Calculated properties

At the r2SCAN+rVV10 level, platinum diselenide (Pbca) shows an average Bader volume of Pt of 22.5 Å3 and an average Bader volume of Se of 23.1 Å3.